At the r2SCAN+U level, double perovskite Ca2FeMoO6 shows an E$_f$ of -2.55 eV atom⁻¹.
At the r²SCAN level, TaV$_4$Tc$_3$ (Im-3m, #229) shows an E$_f$ of -0.35 eV atom⁻¹.
At the r2SCAN+rVV10 level, Pr$_3$Mg$_2$Zn$_9$ (Immm, #71) shows an E$_f$ of -0.34 eV atom⁻¹.
At the vdW-DF3-opt2 level, Zr$_3$Te$_2$ (I4/mmm, #139) shows an E$_f$ of -0.74 eV atom⁻¹.
At the HSEsol level, Al2GeTe (P-4m2) shows an E$_f$ of -0.25 eV atom⁻¹.
According to r²SCAN, Ca$_4$Ru$_6$O$_{19}$ (I23, #197) (spin-unpolarized) has an E$_f$ of -1.66 eV atom⁻¹.
According to r2SCAN+rVV10, ZnTeO$_4$ (P2/c, #13) has an E$_f$ of -1.32 eV atom⁻¹.
At the r²SCAN level, gadolinium ruthenate (Fd-3m, #227) shows an E$_f$ of -2.40 eV atom⁻¹.
According to r²SCAN, HgPt$_2$S$_3$ (P-3m1, #164) has an E$_f$ of -0.45 eV atom⁻¹.
According to r2SCAN+rVV10, NdSCl (P2$_1$/c, #14) has an E$_f$ of -2.56 eV atom⁻¹.
According to r²SCAN, TaCuGe (Pnma, #62) has an E$_f$ of -0.21 eV atom⁻¹.
According to r2SCAN+rVV10, Dy$_2$GeO$_5$ (C2/c, #15) has an E$_f$ of -3.26 eV atom⁻¹.